First-principles data

dissociative electron attachment to gas-phase ZnCl(OH) yielding Zn(OH)⁻ + Cl | PBE0-D3(BJ)//ωB97X-D3(BJ) (remark: not checked against measurements) | thermodynamic threshold (T = 0 K): 2.94 eV
amorphous oxide with a metal composition of In:Ga:Zn = 4:2:3, O atom (bonded to 2 In and 1 Ga; 2.92 Å from the defect) at an O vacancy holding one H (charge +1; as H on metal; the missing O was bonded to 1 In, 1 Ga and 1 Zn; nearest metals Ga at 1.8 Å, In at 2.1 Å, Zn at 2.4 Å, In at 3.2 Å and Zn at 3.3 Å) | DFT (r2SCAN) (remark: not checked against measurements; a learned potential made the glass; without the cell's charged background, about 0.2 eV higher per unit of positive charge; with the core hole its sign may differ) | O 1s XPS binding energy shift (initial-state approximation) referenced to the mean of all O sites in the defect-free film: 0.27 eV | initial-state O 1s core-level binding energy shift relative to the same atom in the defect-free structure: 0.21 eV
gaseous Ni(NH2NH)(tmeda)Cl, tmeda: tetramethylethylenediamine | ωB97M-V//ωB97X-D3(BJ) (remark: a ground state's spin is unsure) | lowest-energy spin multiplicity: 3
W (tungsten) in Im-3m, freestanding (110) thin film (t = 0.22 nm), thickness 1 ML, temperature 300 K, current direction [1-1-1] | DFT (r2SCAN) (remark: not checked against measurements) | width-normalized ballistic conductance: 8.88 G₀/nm | ballistic conductance per unit cross-sectional area: 3.07 ×10¹⁵ S/m² | (G_bal/A)/(G_bal/A)_bulk: 3.68 | bulk-normalized conductivity (CRTA, same τ as bulk): 3.13